Relaxed structures from a DFT study of an As vacancy near the interface of HfO2 on GaAs(110)

They can include metastable forms and reference structures, such as a clean host or a free molecule. Learned potentials proposed many of the starting structures, and made any amorphous part.

A periodic cell (As47Ga48H4Hf39O78, charge +1), relaxed in r2SCAN:
216
Lattice="11.3358 0 0 0 12.0234 0 -0.0142 0.5917 27.5038" pbc="T T T"
Ga 8.202 2.268 0.124
As 1.231 0.111 0.304
As 6.888 4.368 0.29
Ga 2.797 2.058 0.429
As 1.271 4.046 0.421
Ga 8.674 10.383 0.465
Ga 8.469 6.179 0.613
As 7.307 8.337 0.636
Ga 2.644 10.157 0.574
As 1.285 8.082 0.726
Ga 2.597 6.019 0.799
Ga 5.81 0.208 2.181
As 9.784 2.191 2.2
Ga 11.318 0.244 2.394
As 4.26 2.14 2.405
Ga 11.259 4.112 2.449
Ga 5.624 4.191 2.395
As 4.28 10.265 2.372
As 4.29 6.223 2.49
Ga 5.663 8.262 2.482
As 9.923 10.271 2.545
As 9.907 6.167 2.55
Ga 11.215 8.222 2.681
As 7.027 0.201 4.339
Ga 8.464 2.184 4.292
As 1.388 0.245 4.419
Ga 2.866 2.195 4.418
As 1.417 4.189 4.39
As 7.036 4.178 4.399
Ga 2.819 10.273 4.386
Ga 2.809 6.222 4.454
Ga 8.42 6.191 4.481
As 1.423 8.243 4.536
As 7.052 8.23 4.483
Ga 8.445 10.254 4.482
Ga 5.618 0.217 6.346
As 9.875 2.222 6.323
Ga 11.296 0.232 6.431
As 4.212 2.215 6.449
Ga 5.62 4.214 6.399
Ga 11.303 4.218 6.364
As 9.885 6.228 6.436
As 4.185 10.252 6.423
As 4.221 6.227 6.452
Ga 11.293 8.239 6.494
Ga 5.609 8.255 6.453
As 9.889 10.246 6.466
As 7.039 0.222 8.343
Ga 8.449 2.229 8.322
Ga 2.763 2.223 8.425
As 1.367 4.237 8.365
As 7.051 4.244 8.381
Ga 2.788 6.237 8.437
Ga 8.444 6.26 8.411
As 7.038 8.276 8.446
Ga 2.745 10.261 8.423
As 1.336 0.241 8.484
As 1.365 8.227 8.488
Ga 8.482 10.268 8.469
As 9.848 2.251 10.344
Ga 5.61 4.235 10.347
Ga 11.255 4.259 10.317
Ga 5.578 12.239 10.297
As 4.191 2.232 10.412
As 9.806 6.236 10.431
As 4.195 6.257 10.438
Ga 5.578 8.28 10.411
As 4.132 10.265 10.439
Ga 11.27 8.21 10.479
As 9.948 10.266 10.478
Ga 0.001 0.304 10.57
As 7.184 12.209 12.176
Ga 8.391 2.33 12.297
As 1.358 4.307 12.267
Ga 8.271 6.238 12.364
As 6.943 8.276 12.431
Ga 2.66 10.328 12.431
Ga 2.952 2.45 12.544
As 6.866 4.212 12.451
Ga 2.774 6.303 12.459
As 1.316 8.273 12.509
Ga 8.567 10.141 12.473
As 1.433 0.412 12.682
Ga 4.718 4.006 13.731
Ga 5.848 11.398 13.898
As 9.939 2.357 14.186
Ga 11.222 4.514 14.168
As 9.595 6.284 14.367
Ga 11.102 8.219 14.422
Ga 5.552 8.097 14.464
As 3.959 10.135 14.472
As 4.009 6.192 14.599
Ga 11.119 12.27 14.599
As 9.739 10.259 14.676
H 8.91 2.444 15.288
O 1.051 4.979 15.472
O 6.405 11.626 15.626
H 6.428 8.377 15.722
O 7.357 3.925 16.338
O 0.405 8.006 16.284
O 0.141 0.697 16.477
Hf 8.486 5.482 16.747
Hf 4.421 11.741 16.73
Hf 1.668 6.23 16.76
O 9.885 4.082 17.027
O 8.689 7.92 17.242
O 3.124 1.171 17.281
Hf 10.296 9.032 17.376
Hf 7.358 11.617 17.395
O 5.814 1.068 17.49
O 6.57 6.24 17.46
O 8.548 1.404 17.617
Hf 10.497 2.328 17.563
O 2.986 4.836 17.567
O 3.344 7.423 17.596
O 2.807 10.686 17.572
Hf 6.82 2.745 17.782
O 9.093 10.703 17.824
O 5.086 3.734 17.892
O 5.459 10.413 17.858
Hf 1.339 12.151 18.05
Hf 4.717 5.867 18.067
O 1.141 2.433 18.182
O 0.575 5.699 18.248
Hf 3.2 2.978 18.366
Hf 3.761 9.174 18.557
O 8.793 5.869 18.741
O 0.16 10.376 18.697
Hf 7.484 7.508 18.912
O 10.884 0.901 19.13
O 10.604 7.923 19.094
O 5.317 7.728 19.269
O 7.327 11.794 19.45
O 7.203 3.2 19.736
O 10.461 3.458 19.675
Hf 10.623 5.886 19.658
Hf 9.417 11.684 19.659
O 7.712 9.254 19.839
O 2.028 0.688 19.93
O 2.205 8.969 19.892
O 4.397 2.125 20.035
O 2.287 3.751 20.035
O 4.96 5.205 20.02
O 4.231 10.327 20.255
Hf 0.757 2.395 20.433
Hf 0.214 9.092 20.407
Hf 6.319 10.452 20.617
O 7.312 6.792 20.839
O 8.992 1.232 20.985
Hf 5.55 3.424 21.028
Hf 8.839 3.392 20.976
O 0.696 6.404 21.093
O 10.202 10.565 21.11
Hf 3.539 0.565 21.25
O 9.469 5.27 21.269
Hf 5.323 6.788 21.286
O 3.345 7.038 21.484
Hf 2.3 5.16 21.567
O 5.48 12.097 21.586
O 10.075 8.021 21.722
Hf 3.168 9.136 21.789
O 5.347 8.812 21.898
O 0.21 1.258 22.077
O 0.923 3.682 22.103
O 7.267 4.315 22.161
O 4.125 4.25 22.275
O 1.182 8.904 22.269
O 7.575 10.83 22.308
O 2.932 1.846 22.585
Hf 8.225 6.244 22.61
O 3.101 11.047 22.584
O 5.961 2.291 22.734
Hf 9.23 9.555 22.765
Hf 9.711 0.874 22.888
O 9.372 2.966 22.887
Hf 0.231 7.229 23.1
O 5.92 6.482 23.202
O 1.818 5.87 23.398
O 7.779 8.25 23.37
Hf 6.297 12.244 23.396
Hf 0.975 2.408 23.745
O 10.027 6.035 23.659
O 10.061 11.125 23.817
Hf 5.844 8.628 23.939
Hf 4.254 3.014 23.996
Hf 7.638 3.161 24.044
O 3.567 8.803 23.96
O 7.945 1.106 24.05
O 10.284 8.587 24.208
O 5.584 10.583 24.311
O 4.63 0.932 24.499
O 7.853 5.301 24.517
O 10.752 1.431 24.618
Hf 3.446 11.371 24.576
O 1.754 12.424 24.682
O 2.449 3.192 24.845
O 4.038 5.016 24.82
O 0.212 4.197 24.889
O 5.955 3.504 25.038
Hf 5.852 5.659 25.22
O 0.904 7.255 25.192
Hf 2.06 5.233 25.302
O 0.981 9.859 25.346
Hf 9.857 5.067 25.418
Hf -0.001 11.654 25.417
O 5.701 7.595 25.583
Hf 2.571 8.524 25.683
O 8.85 3.348 25.816
Hf 10.742 8.566 26.113
O 3.436 10.302 26.331
O 3.126 6.755 26.442
O 9.739 6.784 26.584
O 10.016 10.424 26.611
H 3.861 2.632 26.798
H 6.381 8.918 26.954
As 7.012 0.716 27.489

A periodic cell (As47Ga48H4Hf39O78, charge +3), relaxed in r2SCAN:
216
Lattice="11.3358 0 0 0 12.0234 0 -0.0142 0.5917 27.5038" pbc="T T T"
Ga 8.205 2.26 0.131
As 1.259 0.11 0.297
As 6.904 4.367 0.303
Ga 2.834 2.055 0.436
As 1.315 4.041 0.442
Ga 8.684 10.378 0.485
Ga 8.494 6.17 0.641
Ga 2.664 10.156 0.584
As 1.301 8.082 0.731
As 7.333 8.324 0.656
Ga 2.623 6.023 0.81
Ga 5.838 0.188 2.195
As 9.816 2.176 2.194
Ga 0.017 0.232 2.384
As 4.299 2.123 2.417
Ga 5.653 4.177 2.416
As 4.312 10.243 2.384
Ga 11.295 4.091 2.46
As 4.32 6.209 2.505
Ga 5.696 8.241 2.499
As 9.962 10.257 2.549
As 9.949 6.147 2.571
Ga 11.248 8.207 2.699
As 7.082 0.174 4.347
Ga 8.51 2.161 4.286
As 1.436 0.218 4.402
Ga 2.914 2.167 4.432
As 1.46 4.157 4.408
As 7.085 4.154 4.418
Ga 2.864 10.243 4.401
Ga 2.84 6.191 4.464
Ga 8.471 6.162 4.506
As 7.106 8.2 4.494
Ga 8.493 10.224 4.483
As 1.465 8.215 4.558
As 9.93 2.191 6.319
Ga 0.018 0.194 6.397
Ga 5.689 0.18 6.353
Ga 0.028 4.181 6.387
Ga 5.673 4.187 6.413
Ga 5.655 8.201 6.445
As 4.262 10.216 6.436
As 4.282 2.174 6.466
As 4.269 6.188 6.458
As 9.944 6.189 6.475
Ga 0.019 8.204 6.527
As 9.947 10.204 6.466
Ga 8.481 2.22 8.288
Ga 2.844 2.164 8.439
As 1.477 4.193 8.379
As 7.08 4.212 8.431
Ga 2.849 10.227 8.441
Ga 8.51 10.163 8.432
As 1.409 12.203 8.433
As 7.13 12.195 8.35
Ga 2.871 6.2 8.454
Ga 8.54 6.204 8.472
As 1.475 8.199 8.52
As 7.078 8.191 8.452
As 9.959 2.25 10.244
Ga 5.714 12.216 10.318
Ga 11.188 12.18 10.317
Ga 0.11 4.193 10.364
Ga 5.602 4.191 10.387
Ga 5.65 8.248 10.426
As 9.952 10.091 10.435
As 4.243 2.145 10.484
As 4.27 6.229 10.499
As 10.027 6.206 10.467
As 4.237 10.266 10.504
Ga 0.166 8.197 10.577
As 7.395 12.205 12.168
Ga 8.659 2.283 12.256
As 7.124 4.156 12.32
Ga 2.698 1.94 12.391
As 1.558 4.151 12.375
Ga 8.503 6.201 12.355
As 7.112 8.221 12.422
As 0.996 12.228 12.446
Ga 8.674 10.136 12.502
Ga 2.726 10.505 12.462
Ga 2.974 6.156 12.578
As 1.598 8.247 12.695
Ga 5.962 12.025 13.982
As 3.649 12.321 14.132
Ga 0.059 4.579 14.2
Ga 5.469 8.04 14.155
As 10.056 2.424 14.266
Ga 6.116 4.619 14.42
As 9.708 6.285 14.447
Ga 11.231 8.239 14.47
H 4.836 9.343 14.736
As 9.769 10.195 14.712
Ga 11.033 12.257 14.681
As 4.275 6.053 14.774
H 8.933 2.558 15.27
O 1.29 5.229 15.388
O 6.406 11.345 15.607
O 7.112 4.186 15.912
O 0.416 8.062 16.357
O 0.087 0.722 16.525
Hf 4.377 11.902 16.704
Hf 8.402 5.692 16.832
Hf 1.525 6.29 16.934
O 8.658 7.908 17.238
O 5.893 1.21 17.284
O 3.126 1.231 17.435
O 9.021 3.831 17.391
O 6.55 6.342 17.394
Hf 10.262 9.079 17.395
Hf 7.28 11.623 17.403
O 2.772 10.741 17.459
O 8.513 1.329 17.622
Hf 6.953 2.906 17.613
O 3.248 7.489 17.604
Hf 10.395 2.358 17.71
O 5.093 3.789 17.773
O 2.875 4.949 17.768
O 5.392 10.469 17.819
O 9.015 10.691 17.829
O 0.097 5.491 17.987
Hf 4.66 5.941 18.033
Hf 1.3 12.184 18.064
O 1.092 2.46 18.21
Hf 3.209 3.036 18.421
Hf 3.722 9.269 18.527
O 0.114 10.41 18.682
O 8.697 5.992 18.822
Hf 7.398 7.604 18.995
O 10.797 0.917 19.136
O 10.663 7.928 19.067
O 5.273 7.759 19.235
O 7.231 11.797 19.455
O 7.159 3.199 19.645
O 10.428 3.448 19.7
Hf 10.549 5.922 19.691
Hf 9.317 11.688 19.672
O 2.173 9.047 19.879
O 7.737 9.317 19.891
O 1.95 0.674 19.971
O 4.359 2.141 20.011
O 4.982 5.215 19.952
O 2.252 3.746 20.081
O 4.206 10.366 20.249
Hf 0.19 9.138 20.412
Hf 0.733 2.396 20.485
Hf 6.275 10.475 20.677
O 7.239 6.854 20.871
O 8.922 1.239 20.991
Hf 5.545 3.43 20.986
Hf 8.773 3.392 20.961
O 0.688 6.39 21.03
O 10.164 10.591 21.109
Hf 3.5 0.579 21.255
O 9.413 5.281 21.252
Hf 5.251 6.731 21.33
O 3.292 7.051 21.449
Hf 2.254 5.16 21.593
O 5.443 12.117 21.606
O 10.062 8.032 21.701
Hf 3.146 9.152 21.782
O 5.309 8.796 21.884
O 0.16 1.271 22.108
O 0.872 3.695 22.133
O 7.218 4.342 22.116
O 4.144 4.33 22.226
O 1.158 8.906 22.255
O 7.547 10.857 22.335
O 2.904 1.894 22.555
Hf 8.181 6.264 22.622
O 3.065 11.062 22.584
O 5.93 2.317 22.716
Hf 9.206 9.565 22.769
Hf 9.662 0.884 22.904
O 9.316 2.984 22.869
Hf 0.203 7.248 23.11
O 5.886 6.493 23.227
O 1.772 5.885 23.402
O 7.752 8.264 23.366
Hf 6.254 12.276 23.422
O 9.997 6.044 23.642
Hf 0.929 2.422 23.783
O 10.028 11.134 23.823
Hf 5.806 8.643 23.941
O 3.543 8.793 23.944
Hf 4.229 3.055 23.967
O 7.905 1.132 24.071
Hf 7.608 3.183 24.053
O 10.27 8.595 24.204
O 5.531 10.603 24.297
O 4.584 0.967 24.491
O 7.814 5.322 24.51
O 10.698 1.444 24.637
Hf 3.404 11.399 24.582
O 1.715 12.463 24.666
O 2.43 3.215 24.837
O 4.01 5.044 24.793
O 0.182 4.213 24.914
O 5.918 3.525 25.031
Hf 5.815 5.678 25.25
O 0.893 7.274 25.191
Hf 2.038 5.249 25.318
O 0.977 9.879 25.339
Hf 9.822 5.086 25.414
Hf 11.31 11.665 25.424
O 5.681 7.623 25.591
Hf 2.568 8.536 25.687
O 8.818 3.365 25.802
Hf 10.742 8.576 26.12
O 3.433 10.314 26.322
O 3.125 6.762 26.438
O 9.743 6.791 26.589
O 10.019 10.43 26.618
H 3.884 2.642 26.794
H 6.409 8.891 26.972
As 7.024 0.703 27.499

A periodic cell (As47Ga48H4Hf39O78, charge +1), relaxed in r2SCAN:
216
Lattice="11.3358 0 0 0 12.0234 0 -0.0142 0.5917 27.5038" pbc="T T T"
Ga 8.203 2.305 0.115
As 1.23 0.13 0.307
As 6.889 4.403 0.291
Ga 2.802 2.078 0.427
As 1.282 4.069 0.413
Ga 8.674 10.412 0.463
Ga 8.482 6.205 0.609
As 7.314 8.361 0.641
Ga 2.636 10.172 0.581
As 1.261 8.109 0.71
Ga 2.589 6.056 0.793
Ga 5.813 0.227 2.195
As 9.787 2.21 2.2
Ga 11.319 0.261 2.398
As 4.264 2.158 2.406
Ga 11.273 4.126 2.445
Ga 5.625 4.212 2.397
As 4.283 10.28 2.374
As 4.287 6.244 2.485
As 9.918 6.181 2.55
Ga 5.669 8.277 2.489
As 9.924 10.288 2.546
Ga 11.219 8.24 2.683
Ga 8.47 2.193 4.296
As 7.031 0.21 4.361
As 1.394 0.252 4.423
Ga 2.876 2.202 4.423
As 1.425 4.195 4.393
As 7.042 4.188 4.401
Ga 2.828 10.281 4.392
Ga 2.815 6.23 4.457
Ga 8.43 6.198 4.483
As 7.06 8.237 4.491
As 1.429 8.252 4.54
Ga 8.45 10.263 4.488
As 9.881 2.22 6.331
Ga 5.632 0.217 6.384
Ga 11.306 0.231 6.439
Ga 5.633 4.215 6.406
Ga 11.313 4.216 6.37
As 9.895 6.228 6.441
As 4.197 10.253 6.431
As 4.224 2.215 6.457
As 4.231 6.228 6.454
Ga 11.303 8.24 6.502
Ga 5.62 8.255 6.464
As 9.896 10.247 6.476
Ga 8.46 2.217 8.335
As 7.045 0.214 8.401
Ga 2.778 2.212 8.433
As 1.38 4.228 8.37
As 7.067 4.236 8.389
Ga 2.802 6.229 8.441
Ga 8.457 6.256 8.42
Ga 2.76 10.255 8.431
As 1.348 0.233 8.493
As 1.38 8.22 8.497
As 7.049 8.268 8.462
Ga 8.493 10.261 8.484
Ga 11.26 4.246 10.316
As 4.201 2.215 10.427
As 9.861 2.234 10.354
Ga 5.625 4.213 10.353
As 4.214 6.234 10.442
As 9.821 6.229 10.442
Ga 5.595 8.263 10.434
As 4.148 10.245 10.449
Ga 5.592 12.218 10.381
Ga 11.298 8.199 10.498
As 9.971 10.251 10.488
Ga 0.021 0.292 10.586
Ga 8.411 2.296 12.312
As 1.341 4.288 12.273
As 7.197 12.184 12.288
Ga 8.275 6.211 12.367
Ga 2.707 10.324 12.449
Ga 2.95 2.443 12.547
As 6.879 4.179 12.46
Ga 2.782 6.264 12.45
As 1.358 8.249 12.528
As 6.963 8.257 12.461
Ga 8.602 10.122 12.487
As 1.462 0.394 12.694
Ga 4.716 3.965 13.725
Ga 6.07 11.278 14.128
As 9.948 2.295 14.197
Ga 11.198 4.465 14.181
As 9.567 6.256 14.392
Ga 11.14 8.167 14.436
Ga 5.526 8.061 14.471
As 4.028 10.146 14.471
As 4.005 6.148 14.592
Ga 11.176 12.252 14.63
As 9.825 10.214 14.673
H 8.933 2.322 15.319
O 1.056 4.901 15.461
H 6.362 8.311 15.774
O 6.635 11.118 15.862
O 0.401 7.942 16.297
O 7.39 3.603 16.388
O 0.173 0.719 16.495
Hf 8.436 5.204 16.648
Hf 1.681 6.155 16.745
Hf 4.469 11.614 16.78
O 10.009 4.092 16.93
O 5.721 1.015 17.257
O 3.119 1.068 17.308
O 8.396 8.492 17.319
O 6.581 6.131 17.375
Hf 10.398 9.141 17.368
O 3.019 4.732 17.508
Hf 7.373 10.308 17.542
Hf 10.606 2.37 17.594
O 3.301 7.334 17.558
O 2.778 10.608 17.576
O 9.27 10.881 17.813
Hf 6.829 2.452 17.866
O 5.16 3.671 17.947
O 5.287 10.136 17.907
Hf 4.715 5.756 18.041
O 8.777 1.658 18.12
Hf 1.376 12.126 18.058
O 1.217 2.464 18.211
O 0.661 5.688 18.302
Hf 3.279 2.889 18.361
O 8.873 5.964 18.503
O 0.301 10.289 18.544
Hf 3.622 9.057 18.566
Hf 7.402 7.366 18.841
O 10.54 7.978 19.052
O 11.005 0.906 19.193
O 5.238 7.568 19.216
O 7.185 11.688 19.254
O 7.345 9.252 19.498
Hf 9.213 12.051 19.518
Hf 10.637 5.937 19.621
O 10.516 3.531 19.71
O 7.168 3.211 19.794
O 2.066 0.681 19.943
O 2.127 8.945 19.935
O 4.44 2.07 20.035
O 2.373 3.736 20.048
O 4.944 5.167 20.03
O 4.139 10.354 20.279
Hf 0.805 2.42 20.423
Hf 0.118 9.199 20.382
Hf 6.2 10.483 20.626
O 7.288 6.859 20.803
O 10.038 10.651 20.916
Hf 5.537 3.415 21.03
Hf 8.831 3.466 20.963
O 8.863 1.333 21.057
O 0.663 6.407 21.097
O 9.392 5.377 21.171
Hf 3.52 0.566 21.28
Hf 5.28 6.769 21.264
O 3.32 7.063 21.472
Hf 2.295 5.169 21.552
O 5.477 12.151 21.58
O 10.058 8.105 21.668
Hf 3.115 9.156 21.8
O 5.322 8.819 21.852
O 0.203 1.308 22.074
O 0.944 3.717 22.108
O 7.254 4.367 22.164
O 4.126 4.295 22.299
O 1.113 8.985 22.256
O 7.508 10.814 22.267
O 2.931 1.878 22.603
Hf 8.193 6.304 22.598
O 3.096 11.064 22.63
Hf 9.219 9.638 22.704
O 5.963 2.325 22.762
Hf 9.722 0.954 22.89
O 9.382 3.062 22.89
Hf 0.218 7.274 23.065
O 5.922 6.524 23.187
O 7.777 8.304 23.321
O 1.817 5.926 23.384
Hf 6.296 12.281 23.397
O 10.01 6.076 23.6
Hf 0.984 2.454 23.751
O 10.072 11.18 23.759
Hf 5.836 8.661 23.9
O 3.558 8.786 23.942
O 7.947 1.146 24.042
Hf 4.257 3.067 24.011
Hf 7.63 3.208 24.029
O 10.253 8.636 24.169
O 5.562 10.617 24.292
O 4.647 0.978 24.515
O 7.847 5.355 24.508
O 10.749 1.483 24.625
Hf 3.449 11.433 24.602
O 1.75 12.48 24.695
O 4.039 5.068 24.831
O 2.448 3.244 24.855
O 0.21 4.248 24.869
O 5.96 3.56 25.046
Hf 5.855 5.71 25.221
O 0.88 7.302 25.167
Hf 2.054 5.287 25.284
O 0.967 9.905 25.327
Hf 9.847 5.112 25.38
Hf -0.009 11.698 25.41
O 5.725 7.652 25.561
Hf 2.554 8.564 25.663
O 8.847 3.399 25.807
Hf 10.718 8.607 26.068
O 3.427 10.33 26.326
O 3.111 6.807 26.432
O 9.731 6.817 26.559
O 10 10.472 26.582
H 3.865 2.632 26.794
H 6.388 8.932 26.959
As 7.014 0.747 27.498

A periodic cell (As47Ga48H4Hf39O78, net moment 1 μB), relaxed in r2SCAN:
216
Lattice="11.3358 0 0 0 12.0234 0 -0.0142 0.5917 27.5038" pbc="T T T"
As 7.052 0.107 0.02
Ga 8.207 2.267 0.113
As 1.258 0.108 0.298
As 6.898 4.374 0.284
Ga 2.845 2.048 0.444
As 1.336 4.039 0.447
Ga 8.7 10.373 0.502
Ga 8.511 6.156 0.644
Ga 2.671 10.158 0.573
As 1.3 8.084 0.723
As 7.347 8.312 0.661
Ga 2.635 6.03 0.805
Ga 5.86 0.181 2.232
As 9.827 2.174 2.205
Ga 0.035 0.225 2.41
As 4.312 2.114 2.429
Ga 5.673 4.172 2.426
As 4.322 10.236 2.382
Ga 11.327 4.079 2.481
As 4.328 6.204 2.517
Ga 5.713 8.234 2.521
As 9.967 6.133 2.575
As 9.974 10.246 2.575
Ga 11.272 8.197 2.717
Ga 8.532 2.153 4.32
As 1.453 0.203 4.439
As 7.096 0.165 4.389
As 1.485 4.145 4.439
As 7.092 4.145 4.438
Ga 2.894 10.232 4.428
Ga 2.94 2.152 4.468
Ga 8.493 6.149 4.524
Ga 2.877 6.18 4.516
As 7.122 8.19 4.517
Ga 8.517 10.216 4.536
As 1.487 8.202 4.579
As 9.954 2.172 6.347
Ga 5.718 0.167 6.43
Ga 0.051 4.168 6.436
Ga 0.045 0.177 6.47
As 4.295 2.157 6.505
Ga 5.702 4.163 6.474
As 4.291 6.18 6.527
As 9.964 6.173 6.484
Ga 5.704 8.188 6.511
As 4.286 10.196 6.46
As 9.965 10.19 6.523
Ga 0.043 8.19 6.566
Ga 8.556 2.167 8.369
As 1.482 4.186 8.43
As 7.152 12.171 8.43
Ga 2.861 2.162 8.506
As 7.126 4.162 8.47
Ga 8.56 6.16 8.494
As 7.13 8.175 8.512
Ga 2.869 10.208 8.48
Ga 8.567 10.172 8.547
As 1.437 12.187 8.507
Ga 2.877 6.195 8.553
As 1.452 8.201 8.57
As 10.052 2.18 10.323
Ga 5.719 12.227 10.417
As 4.262 2.15 10.514
Ga 0.176 4.146 10.48
Ga 5.665 4.166 10.463
As 10.01 6.148 10.48
Ga 5.656 8.216 10.48
As 4.255 10.224 10.495
As 4.281 6.186 10.574
Ga 0.049 8.162 10.604
As 9.926 10.186 10.621
Ga 0.049 12.167 10.558
Ga 8.541 2.275 12.187
Ga 8.435 6.281 12.343
As 7.139 4.234 12.401
As 7.077 0.343 12.452
As 1.675 3.967 12.456
As 7.008 8.258 12.492
Ga 2.799 10.121 12.512
As 1.51 8.028 12.627
Ga 8.415 10.256 12.609
As 1.415 12.134 12.646
Ga 3.026 6.004 12.736
Ga 3.194 1.829 12.78
Ga 5.548 1.389 14.139
As 10.04 2.33 14.165
Ga 0.039 4.483 14.154
As 9.715 6.238 14.374
Ga 11.175 8.201 14.415
As 4.071 10.002 14.542
Ga 5.965 3.895 14.569
Ga 5.667 8.078 14.56
Ga 11.124 12.204 14.552
As 9.777 10.193 14.684
As 4.454 5.922 14.807
H 8.951 2.334 15.221
O 1.146 5.102 15.464
O 6.131 11.978 15.536
H 6.598 8.442 15.765
O 7.217 4.075 16.112
O 0.372 8.075 16.338
O 0.081 0.69 16.448
Hf 4.313 11.86 16.617
Hf 8.447 5.611 16.725
Hf 1.556 6.316 16.847
O 9.627 4.051 17.054
O 3.013 1.258 17.247
O 8.658 7.892 17.203
Hf 10.202 9.102 17.331
Hf 7.191 11.71 17.285
O 6.552 6.264 17.446
O 8.418 1.454 17.488
Hf 10.399 2.322 17.469
O 3.25 7.515 17.548
O 2.694 10.759 17.514
O 5.711 1.168 17.606
Hf 6.746 2.835 17.668
O 2.85 4.949 17.731
O 5.368 10.502 17.723
O 8.939 10.745 17.73
O 4.986 3.791 17.758
Hf 4.633 5.949 17.935
Hf 1.263 12.212 18.019
O 1.035 2.487 18.153
O 0.34 5.67 18.176
Hf 3.122 3.041 18.351
Hf 3.692 9.276 18.47
O 8.712 5.918 18.749
O 0.005 10.451 18.688
Hf 7.413 7.55 18.897
O 10.748 0.957 19.059
O 10.547 7.976 19.082
O 5.254 7.77 19.201
O 7.245 11.821 19.38
O 7.117 3.234 19.64
Hf 9.32 11.677 19.577
O 10.377 3.515 19.685
Hf 10.523 5.953 19.68
O 2.128 9.058 19.84
O 7.677 9.303 19.808
O 1.927 0.728 19.915
O 4.924 5.229 19.947
O 4.301 2.186 20.004
O 2.19 3.762 20.038
O 4.193 10.364 20.182
Hf 0.648 2.44 20.4
Hf 0.135 9.159 20.381
Hf 6.27 10.501 20.578
O 7.239 6.852 20.819
O 8.909 1.25 20.938
Hf 8.746 3.405 20.918
Hf 5.485 3.475 20.973
O 0.636 6.42 21.084
O 10.111 10.615 21.092
Hf 3.464 0.618 21.209
Hf 5.241 6.803 21.224
O 9.375 5.293 21.262
O 3.269 7.069 21.432
O 5.409 12.136 21.541
Hf 2.226 5.175 21.554
O 10.022 8.056 21.701
Hf 3.108 9.17 21.722
O 5.274 8.838 21.846
O 0.145 1.28 22.048
O 0.848 3.705 22.104
O 7.183 4.342 22.11
O 4.067 4.288 22.236
O 1.126 8.934 22.233
O 7.513 10.864 22.275
O 3.046 11.076 22.528
O 2.874 1.878 22.567
Hf 8.147 6.271 22.582
O 5.895 2.32 22.699
Hf 9.17 9.583 22.748
Hf 9.647 0.89 22.833
O 9.293 2.98 22.834
Hf 0.183 7.262 23.082
O 5.844 6.51 23.161
O 7.716 8.282 23.343
O 1.76 5.892 23.386
Hf 6.231 12.277 23.351
O 9.966 6.073 23.632
Hf 0.924 2.42 23.723
O 10.004 11.149 23.799
Hf 5.772 8.649 23.889
O 3.506 8.841 23.924
O 7.882 1.126 24.016
Hf 4.2 3.04 23.961
Hf 7.578 3.176 24.007
O 10.232 8.615 24.2
O 5.522 10.608 24.258
O 4.569 0.951 24.467
O 7.784 5.325 24.478
Hf 3.394 11.377 24.533
O 10.695 1.451 24.587
O 1.701 12.439 24.64
O 2.396 3.212 24.828
O 3.986 5.038 24.785
O 0.157 4.233 24.9
O 5.899 3.53 25.01
Hf 5.796 5.688 25.191
O 0.874 7.285 25.175
Hf 2.012 5.252 25.295
O 0.951 9.882 25.33
Hf 9.79 5.093 25.381
Hf 11.289 11.678 25.39
O 5.656 7.628 25.548
Hf 2.546 8.543 25.669
O 8.792 3.364 25.77
Hf 10.725 8.583 26.1
O 3.417 10.321 26.298
O 3.105 6.771 26.42
O 9.738 6.785 26.576
O 10.01 10.443 26.611
H 3.882 2.629 26.787
H 6.431 8.865 26.968
